Calculated properties

HISS run on (010)-oriented CuZnGaSe3 surface [Cm], d_slab = 7.9 Å finished: calculated band gap = 2.79 eV
DFT-HSE06 run on (11-20)-oriented YScAu2Ga2 surface [P-3m1], d_slab = 4.4 Å finished: calculated band gap = 0.00 eV
rMGGAC run on (100)-oriented AcHO2 surface [P2_1], d_slab = 17.0 Å finished: calculated band gap = 3.83 eV
r2SCAN+rVV10+SOC run on Y3PSb2 [I4/mmm], (100) surface, 4.2 Å film finished: calculated band gap = 0.70 eV